Simulation summary

Task: estimate the DFT-r2SCAN result for near-interfacial V_O defect with one F atom added, a-Al$_{2}$O$_{3}$ on a-SiO$_{2}$ (0.6 Å deep in a-Al$_{2}$O$_{3}$, measured from interface 1) (remark: one site in one model; includes a wider rearrangement of the stack; an unsure charge correction; not checked against measurements).
Answer: F dissociation energy to interstitial F 4.7 Å into a-SiO$_{2}$, E$_{F}$ at mid-gap of a-Al$_{2}$O$_{3}$ 3.56 eV